Q: What does r²SCAN give for Hf6In2Al intermetallic [P-62m, no. 189]?
A: The imaginary part of the interband dielectric function at 0.5 eV is 42, the imaginary part of the interband dielectric function at 0.75 eV is 38, the imaginary part of the interband dielectric function at 1 eV is 30, the imaginary part of the interband dielectric function at 1.25 eV is 19, the imaginary part of the interband dielectric function at 1.5 eV is 18 and the imaginary part of the interband dielectric function at 2 eV is 17.

Task: estimate the r²SCAN result for the zirconium cobalt ruthenium boride ZrCoRu2B [P4/mmm, no. 123].
Answer: imaginary part of the interband dielectric function at 3 eV 29 and imaginary part of the interband dielectric function at 5 eV 12

Q: What does r²SCAN give for UIr3 intermetallic [Pm-3m, no. 221]?
A: The imaginary part of the interband dielectric function at 0.5 eV is 38, the imaginary part of the interband dielectric function at 0.75 eV is 39, the imaginary part of the interband dielectric function at 1 eV is 50, the imaginary part of the interband dielectric function at 1.25 eV is 49, the imaginary part of the interband dielectric function at 1.5 eV is 36 and the imaginary part of the interband dielectric function at 2 eV is 21.

Task: estimate the r²SCAN result for Nb2RhCu intermetallic [P4/mmm, no. 123].
Answer: imaginary part of the interband dielectric function at 0.5 eV 77, imaginary part of the interband dielectric function at 0.75 eV 63, imaginary part of the interband dielectric function at 1 eV 52, imaginary part of the interband dielectric function at 1.25 eV 40, imaginary part of the interband dielectric function at 1.5 eV 38 and imaginary part of the interband dielectric function at 2 eV 22

Q: What does r²SCAN give for Ti3Zn5 [I4/mmm]?
A: The imaginary part of the interband dielectric function at 3 eV is 12 and the imaginary part of the interband dielectric function at 5 eV is 11.

Task: estimate the r²SCAN result for CaMg4Au2 intermetallic [P4_2/mnm, no. 136].
Answer: imaginary part of the interband dielectric function at 0.5 eV 67, imaginary part of the interband dielectric function at 0.75 eV 81, imaginary part of the interband dielectric function at 1 eV 57, imaginary part of the interband dielectric function at 1.25 eV 30, imaginary part of the interband dielectric function at 1.5 eV 26 and imaginary part of the interband dielectric function at 2 eV 14

Task: estimate the r²SCAN result for the barium niobium sulfide BaNbS3 [Pm-3m, no. 221].
Answer: imaginary part of the interband dielectric function at 3 eV 13 and imaginary part of the interband dielectric function at 5 eV 4.4

Task: estimate the r²SCAN result for the calcium niobium platinum germanide Ca2NbPt3Ge4 [P-4m2, no. 115].
Answer: imaginary part of the interband dielectric function at 0.5 eV 61, imaginary part of the interband dielectric function at 0.75 eV 38, imaginary part of the interband dielectric function at 1 eV 27, imaginary part of the interband dielectric function at 1.25 eV 23, imaginary part of the interband dielectric function at 1.5 eV 23 and imaginary part of the interband dielectric function at 2 eV 20

Q: What does r²SCAN give for Sr2MgPt3Ga4 intermetallic [P-4m2, no. 115]?
A: The imaginary part of the interband dielectric function at 3 eV is 6.2 and the imaginary part of the interband dielectric function at 5 eV is 5.1.

Task: estimate the r²SCAN result for the strontium platinum silver arsenide Sr2Pt4AgAs3 [P-4m2, no. 115].
Answer: imaginary part of the interband dielectric function at 0.5 eV 24, imaginary part of the interband dielectric function at 0.75 eV 21, imaginary part of the interband dielectric function at 1 eV 20, imaginary part of the interband dielectric function at 1.25 eV 15, imaginary part of the interband dielectric function at 1.5 eV 13 and imaginary part of the interband dielectric function at 2 eV 15

Q: What does r²SCAN give for SrPdInGa [R3m]?
A: The imaginary part of the interband dielectric function at 0.5 eV is 31, the imaginary part of the interband dielectric function at 0.75 eV is 25, the imaginary part of the interband dielectric function at 1 eV is 21, the imaginary part of the interband dielectric function at 1.25 eV is 16, the imaginary part of the interband dielectric function at 1.5 eV is 16 and the imaginary part of the interband dielectric function at 2 eV is 9.0.

Q: What does r²SCAN give for BaAg4Ge [Cmcm]?
A: The imaginary part of the interband dielectric function at 3 eV is 7.2 and the imaginary part of the interband dielectric function at 5 eV is 4.5.

Q: What does r²SCAN give for MnAu5 [P4/mmm]?
A: The imaginary part of the interband dielectric function at 3 eV is 8.8 and the imaginary part of the interband dielectric function at 5 eV is 5.2.

Q: What does r²SCAN give for the barium silicide Ba3Si4 [Immm, no. 71]?
A: The imaginary part of the interband dielectric function at 3 eV is 14 and the imaginary part of the interband dielectric function at 5 eV is 6.8.

Q: What does r²SCAN give for SrAu2In2 intermetallic [Pnma, no. 62]?
A: The imaginary part of the interband dielectric function at 3 eV is 8.6 and the imaginary part of the interband dielectric function at 5 eV is 4.5.

Task: estimate the r2SCAN+rVV10 result for Y4GeTe2S [P2/m, no. 10].
Answer: imaginary part of the interband dielectric function at 3 eV 7.1 and imaginary part of the interband dielectric function at 5 eV 8.6